{"compound": "clean GaN(0001) with a 2×2 Ga-adatom reconstruction", "system": "reaction H2(g) → H* + H* (dissociative adsorption; H goes to the Ga adatom and H to the Ga rest atom) at an adatom and the nearest rest atom (bare Ga and bare Ga), 1.05 nm² cell", "method": "RPBE//r2SCAN+rVV10", "remark": "r2SCAN+rVV10 missed its lab check on barriers", "barrier height referenced to the adsorbed state [eV]": 0.39, "relative energy of the transition state (zero = separated reactants) [eV]": 0.49, "reverse barrier height Eb,rev [eV]": 1.29, "maximum uphill energy along the reaction pathway, from any state to any later one [eV]": 0.49}
{"compound": "reaction TiCpCl3* + H* → TiCl3* + CpH* on N/Ti-terminated TiN(100)", "method": "harmonic transition-state theory on RPBE//rev-vdW-DF2", "remark": "the saddle is only one stage's, and another may be higher; a lower minimum lies just before the saddle; DFT didn't follow the whole path", "log10 of the forward rate coefficient in s⁻¹ per surface site at 200 °C, for unit coverages of the reactants": 4.6, "log10 of the forward rate coefficient in s⁻¹ per surface site at 300 °C, for unit coverages of the reactants": 5.9, "log10 of the forward rate coefficient in s⁻¹ per surface site at 400 °C, for unit coverages of the reactants": 6.8}
{"compound": "bond scission in SiH3SiH2SiH2* to give SiH3SiH2* and SiH2* on ZrSi2(021) with Si termination (axis convention c < a < b)", "method": "r2SCAN+rVV10//rev-vdW-DF2", "remark": "the same calculation in rev-vdW-DF2 missed its lab check", "forward activation barrier from the adsorbed reactant [eV]": 0.71}
{"compound": "diffusion of the Co vacancy along the coincidence interface of B20 CoSi(001) with Ta-terminated WC-type TaN(0001)", "system": "matched at 8:21 surface cells, rotated by 0°, TaN strained by -0.5% and -1.5%", "method": "DFT (r2SCAN)", "remark": "this method missed its lab check; an idealized interface; the host has moments that may be an artifact; not relaxed in its magnetic state; the interface was relaxed in a higher electronic state", "energy barrier to migration along [100] [eV]": 2.79, "energy barrier to migration along [010] [eV]": 2.94}
{"compound": "gas-phase dissociation nPrCOOH⁺ (rearranged) → nPr + HOCO⁺", "system": "parent molecule: butyric acid", "method": "ωB97M-V//ωB97X-D3(BJ)", "remark": "not checked against measurements", "energy of dissociation at 0 K [eV]": 2.68}
{"compound": "gas-phase reaction Bi(NHtBu)3 → Bi(NH2)(NHtBu)2 + Me2C=CH2", "method": "transition-state theory on ωB97M(2)//PBE0-D3(BJ)", "remark": "not checked against measurements", "log10 k∞ (s⁻¹) at 200 °C": -16.5, "log10 k∞ (s⁻¹) at 300 °C": -11.2, "log10 k∞ (s⁻¹) at 400 °C": -7.4}
{"compound": "heavily tin-doped 3C-SiC (F-43m, doping concentration 1.8×10²¹ cm⁻³, 3.7% C-site substitution)", "system": "periodic array of neutral dopants, at the undoped r2SCAN lattice, no spin-orbit coupling", "method": "HSE06 on r2SCAN geometries", "remark": "not checked against measurements", "conduction electron group velocity as a fraction of the undoped band's at the filling level for one electron per dopant atom, corrected for folding by the dopant superlattice": 0.99, "fraction of spectral weight remaining in the unfolded conduction band at the one-electron-per-dopant filling level [%]": 84, "relative Sn weight in conduction-band states at the one-electron-per-dopant filling level [%]": 5.8, "projected weight of the undoped conduction band on the atom to be replaced, at the level one electron per dopant would reach [%]": 1.2}
{"compound": "Si(100)(2×1) with two Cl atoms per dimer (one on each Si)", "system": "etch step (*O)2(*SiCl)SiCl + HCl(g) → (*O)(*SiCl)SiCl2 + *OH (HCl breaking the Si-O back bond; O inserted in two of its back bonds), 1.18 nm² cell", "method": "HSE06-D3(BJ)//r2SCAN+rVV10 with a CCSD(T) cluster correction", "remark": "not checked against measurements", "E_ads of the reactant (negative if bound) [eV]": -0.15, "relative energy of the product (separated reactants = 0) [eV]": 0.46}
{"compound": "SiH4* → SiH3* + H* on Mo(110) precovered with 2.9 (CH3)3CN/nm²", "system": "1.75 nm² cell", "method": "optB88-vdW//rev-vdW-DF2", "remark": "the same calculation in rev-vdW-DF2 missed its lab check on clean surfaces' barriers; the clean surface's cell may differ in width; the clean surface's value is doubtful", "change in transition-state energy from the clean surface, with both energies relative to the gas [eV]": 0.36}
{"compound": "clean (110) face of GaSb", "system": "reaction Be (adatom) + Ga (top layer) → Be (top layer) + Ga (adatom) (an adatom's exchange into the top layer), 1.58 nm² cell", "method": "RPBE//r2SCAN+rVV10", "remark": "not checked against measurements", "reaction barrier [eV]": 0.08, "reverse barrier height Eb,rev [eV]": 0.82}
{"compound": "4H-silicon carbide", "system": "Ir_C center, 4H polytype, quasi-cubic (k) C site, charge +1, no free-carrier scattering, 1e20 defects/cm³", "method": "PBEsol (partly with r2SCAN force constants) + T-matrix and Boltzmann transport", "remark": "the same calculation in r2SCAN missed its lab check on dopants that give free carriers; the defect's scattering is probably a little low; from a small supercell, whose images affect the defect strongly", "average inverse phonon lifetime due to defects at 2 THz [ns⁻¹]": 400, "average inverse phonon lifetime due to defects at 3 THz [ns⁻¹]": 190, "average inverse phonon lifetime due to defects at 4 THz [ns⁻¹]": 32, "average inverse phonon lifetime due to defects at 6 THz [ns⁻¹]": 39, "average inverse phonon lifetime due to defects at 8 THz [ns⁻¹]": 110, "average inverse phonon lifetime due to defects at 12 THz [ns⁻¹]": 110}
{"compound": "Ga2O3 with an amorphous structure", "system": "O atom (bonded to 3 Ga; 3.60 Å from the defect) at interstitial H (charge +1; as a hydroxyl; nearest metals Ga at 2.5 Å, Ga at 2.6 Å, Ga at 2.9 Å, Ga at 3.0 Å and Ga at 3.3 Å)", "method": "DFT (r2SCAN)", "remark": "such values missed their lab check; a learned potential made the glass", "electric quadrupole coupling constant C_Q of the O-17 nucleus [MHz]": 4.83, "electric-field-gradient (EFG) asymmetry η": 0.41}
{"compound": "reaction 3 Ir(acac)(CO)2(g) + 10 SiH3Cl(g) → Ir3Si5(s) + 3 CH3C(O)CHCCH2(g) + 5 SiCl2(g) + 3/2 CO2(g) + 9/2 CO(g) + 15 H2(g) + 3/2 H2O(g)", "system": "acac: acetylacetonate", "method": "ωB97M-V with measured sublimation enthalpies and rev-vdW-DF2's formation energy of the solid", "remark": "this method missed its lab check", "ΔH_298K for the reaction [eV]": 7.30}
{"compound": "am-HfO2 with 6.7 F per nm² of surface", "system": "ligand transfer F* + AlCl(CH3)2 → CH3* + AlFCl(CH3), which hands CH3 to a top Hf atom (originally bonded to 5 F and 1 O), 1.19 nm² cell", "method": "transition-state theory on r2SCAN+rVV10", "remark": "this method missed its lab check on barriers; one patch of a glass that a learned potential made; the barrier may be largely the molecule's release from another site; the products lie above the transition state; the surface is metastable, as it has a lower form", "log10 k_ads→TS (s⁻¹) at 150 °C, adsorbed state as reactant": 2.4, "log10 k_ads→TS (s⁻¹) at 250 °C, adsorbed state as reactant": 4.2, "log10 k_ads→TS (s⁻¹) at 350 °C, adsorbed state as reactant": 5.5}
{"compound": "rhombohedral barium titanate", "system": "Al_Ba center, with the pure elements as reservoirs", "method": "rev-vdW-DF2 with HSE06 band edges", "remark": "not checked against measurements", "ΔHf (EF = E_VBM + Eg/2) [eV]": 2.29, "ground-state defect charge for EF − EV = Eg/2 [e]": 1}
{"compound": "gas-phase reaction RhCp(CO)(SMe2) → RhCp(SMe2) + CO", "method": "ωB97M-V//PBE0-D3(BJ)", "remark": "not checked against measurements; unsure, as CCSD(T) disagrees; a ground state's spin is unsure", "ΔH_diss(298 K) of the bond [kJ/mol]": 211.8, "reaction Gibbs free energy at 298 K and 1 bar [kJ/mol]": 158, "reaction Gibbs free energy at 500 K and 1 bar [kJ/mol]": 120, "reaction Gibbs free energy at 700 K and 1 bar [kJ/mol]": 83}
{"compound": "gaseous TiFCl3", "method": "PBE0-D3(BJ)", "d_Ti-F (central atom-ligand bond) [Å]": 1.731, "d_Ti-Cl (central atom-ligand bond) [Å]": 2.167, "IAO atomic charge at the Ti centre [e]": 1.34, "q(Ti) of the central atom from Bader analysis [e]": 2.17}
{"compound": "NiSi (MnP-type), (101) twin boundary, Al on Si site", "system": "substituting for Si 0.3 Å from the boundary plane, one solute atom per 1.01 nm²", "method": "DFT (r2SCAN)", "remark": "not checked against measurements", "solute binding energy relative to a substitutional site in bulk NiSi, negative if bound [eV]": 0.23}
{"compound": "free-standing (101) slab of tetragonal (P42/nmc) Hf0.5Zr0.5O2 with 8 cation layers", "system": "indexed on a 3.6 × 3.6 × 5.2 Å cell, Hf and Zr in alternate planes, bare", "method": "one-shot HSE06 on r2SCAN+rVV10 orbitals and geometries", "remark": "not checked against measurements; the k-mesh can miss a band edge", "electron affinity E_vac − EC (bulk EC, avg. of both faces) [eV]": 2.29}
{"compound": "amorphous In-Ga-Zn oxide (In:Ga:Zn = 2:1:1)", "system": "O atom (neighbours Ga at 1.98 Å (which has 5 O), Ga at 2.04 Å (5 O), Zn at 2.11 Å (4 O), In at 2.15 Å (5 O); 2.53 Å from the defect) at an O vacancy holding one H (charge +1; as H on metal; the missing O was bonded to 1 In, 1 Ga and 1 Zn; nearest metals Zn at 1.7 Å, In at 2.1 Å, Ga at 2.5 Å, Ga at 3.0 Å and Zn at 3.6 Å)", "method": "LAK on r2SCAN geometries", "remark": "such values missed their lab check; a learned potential made the glass; includes a lasting rearrangement of the glass", "electric quadrupole coupling constant C_Q of the O-17 nucleus [MHz]": 3.34, "electric-field-gradient (EFG) asymmetry η": 0.54}
{"compound": "2H-WS2", "space_group": "P63/mmc", "system": "Si on S's site, with the pure elements as reservoirs", "method": "rev-vdW-DF2 with HSE06 band edges", "remark": "not checked against measurements", "ΔHf (EF = E_VBM + Eg/2) [eV]": 3.17, "ground-state defect charge for EF − EV = Eg/2 [e]": -1}
{"compound": "O interstitial in amorphous In-Ga-Zn-O (In:Ga:Zn = 1:4:1)", "system": "at a site where it rests at charge 0 as a peroxide ion, with O bonded to Ga at 2.03 Å, Ga at 2.10 Å, and O bonded to Zn at 2.03 Å, In at 2.17 Å, In at 2.25 Å", "method": "hybrid DFT (HSE06)", "remark": "a learned potential made the glass; not checked against measurements, and a related check on crystals missed; a single hole may be bound too weakly; one site in one model", "(0/-) charge transition level below the CBM [eV]": 1.11, "(-/2-) charge transition level below the CBM [eV]": 1.85, "(0/-) charge transition level above the VBM [eV]": 1.88, "(-/2-) charge transition level above the VBM [eV]": 1.14}
{"compound": "gaseous Al(NEt2)2", "system": "name: bis(diethylamido)aluminium", "method": "ωB97M-V//ωB97X-D3(BJ)", "remark": "not checked against measurements", "IE_v [eV]": 6.67, "adiabatic ionisation potential (AIP) [eV]": 5.31, "E(neutral) − E(anion) with both at the neutral equilibrium geometry [eV]": 0.71, "adiabatic electron affinity [eV]": 1.31, "anion VDE [eV]": 1.62}
{"compound": "ZnInGaO4", "space_group": "R3m", "system": "Li on Zn's site, ordered model, charge -1, no free-carrier scattering, averaged over directions", "method": "HSE06 (partly with r2SCAN force constants) + T-matrix and Boltzmann transport", "remark": "the same calculation in r2SCAN missed its lab check on dopants that give free carriers; the defect's scattering is probably a little low; the real, disordered material conducts heat much less well", "κL at 300 K with 1 × 10¹⁷ defects/cm³ [W/m·K]": 25.4, "phonon heat conductivity for 1 × 10¹⁸ defects per cubic centimetre at 300 K [W/m·K]": 25.4, "κph (T = 300 K, n_def = 1 × 10¹⁹ cm⁻³) [W/m·K]": 25.1, "phonon thermal conductivity at 300 K and a defect density of 1 × 10²⁰ cm⁻³ [W/m·K]": 22.8, "kL (300 K, defect conc. 1e21 cm⁻³) [W/m·K]": 16.0}
{"compound": "IrHCl2 adsorbed on the Ir(111) surface", "method": "r2SCAN+rVV10//rev-vdW-DF2", "remark": "the same calculation in rev-vdW-DF2 missed its lab check; some starts fell apart, so it may be short-lived", "formation energy relative to Ir(s), HCl(g) and H2(g) [eV]": -1.66}
{"compound": "gas-phase reaction AlMeCl2 + HF → AlFCl2 + CH4", "method": "ωB97M-V//PBE0-D3(BJ)", "remark": "not checked against measurements; the reactants first form a complex; the barrier from the reactants' complex may be much higher", "single-step enthalpy barrier at 298 K from separated reactants [kJ/mol]": -18.1, "activation Gibbs energy ΔG‡ at 298 K and 1 bar for a single step, with separated reactants as the zero of energy [kJ/mol]": 25, "activation Gibbs energy ΔG‡ at 500 K and 1 bar for a single step, with separated reactants as the zero of energy [kJ/mol]": 54, "activation Gibbs energy ΔG‡ at 700 K and 1 bar for a single step, with separated reactants as the zero of energy [kJ/mol]": 84}
{"compound": "amorphous HfO2 on amorphous InGa3Zn2O8", "system": "Ga atom (bonded to 5 O at 1.89 to 2.03 Å; 0.2 Å into the amorphous InGa3Zn2O8 from the interface) in a stack", "method": "r2SCAN ΔSCF on HSE06 geometries", "remark": "atoms' shifts narrowly missed their lab check; one small model of the interface", "Ga 2p BE shift (reference: mean peak position inside the amorphous InGa3Zn2O8 film) [eV]": -0.05}
{"compound": "amorphous In-Ga-Zn-O (In:Ga:Zn = 1:1:2)", "system": "O atom (bonded to 2 In, 1 Ga and 1 Zn at 1.88 to 2.44 Å), defect-free, quenched sample 5", "method": "HSE06 on r2SCAN geometries", "remark": "such values missed their lab check; a learned potential made the glass", "electric quadrupole coupling constant C_Q of the O-17 nucleus [MHz]": -3.36}
{"compound": "reaction [SnF(H2O)3]⁺(aq) ⇌ [SnF(OH)(H2O)2](aq) + H⁺(aq)", "method": "ωB97M-V/SMD//B3LYP-D4 with 12 explicit outer waters", "remark": "this method missed its lab check; the method's mean absolute error on like measurements is 1.6 log units", "ionisation constant pKa at 25 °C": 5.7, "ΔrG° at 25 °C [kJ/mol]": 32.4}
{"compound": "Al(CH3)F2 adsorbed on Al/Ni-terminated NiAl(110)", "method": "optB88-vdW//rev-vdW-DF2", "remark": "the same calculation in rev-vdW-DF2 missed its lab check", "adsorption energy E_ads (negative = bound) [eV]": -1.80, "E_f (vs. Al(s), CH4(g), HF(g), H2(g)) [eV]": -4.15}
{"compound": "aqueous equilibrium [Fe(H2O)6]²⁺ + C2H4O7P2⁴⁻ ⇌ [Fe(C2H4O7P2)(H2O)4]²⁻ + 2 H2O", "system": "ligand, in any protonation state: 1-hydroxyethane-1,1-diphosphonate", "method": "r2SCAN-D4/SMD//B3LYP-D4 with no outer waters", "remark": "the same calculation in ωB97M-V/SMD missed its lab check; the method's mean absolute error on like measurements is 8.8 log units", "common logarithm of the equilibrium binding constant at 25 °C": 30.1}
{"compound": "aqueous [Ru(OH)2(H2O)4]⁺/[Ru(OH)2(H2O)4] redox couple", "method": "LC-ωPBE-D3(BJ)/SMD//B3LYP-D4 with no outer waters and a literature proton hydration energy", "remark": "the same calculation in ωB97M-V/SMD missed its lab check; the method's mean absolute error on like measurements is 0.44 V", "E°_red (vs. SHE) [V]": -0.98}